DFT results

Cu substituting for Ir at the Σ3 (112)[1-10] symmetric tilt grain boundary in IrAl with the CsCl structure, solute on the roomiest Ir site, 0.88 nm² of boundary per solute atom | r2SCAN (remark: not checked against measurements) | solute binding energy relative to a substitutional site in bulk IrAl, negative if bound: 0.58 eV